the 7-cation-layer free-standing (100) slab of NaCl-type MgO (Fm-3m) (3×3 cell, bare, doped with 1 Zn for Mg per 79 Å² cell, dopants in the second cation layer) was studied in one-shot HSE06 on r2SCAN+rVV10 orbitals and geometries (remark: the same calculation in r2SCAN+rVV10 missed its lab check), where its ΔE_seg from the slab center, negative if favorable equals -0.041 eV per Zn.